Calculated properties

| Formula | Functional | Zr–C distance in the transition state, breaking bond [angstrom] | Transition-state C–H distance for the bond being formed [angstrom] | Imaginary frequency of the transition state (magnitude, rigid slab) [1/cm] | net Bader charge of the adsorbate at the transition state [e] | ZPE correction to E_a,fwd [eV] |
|---|---|---|---|---|---|---|
| the reaction Zr(CH3)I3* + H* → ZrI3* + CH4* on Al-terminated D023-ZrAl3(110) | rev-vdW-DF2 | 2.45 | 1.47 | 992 | -1.21 | 0.01 |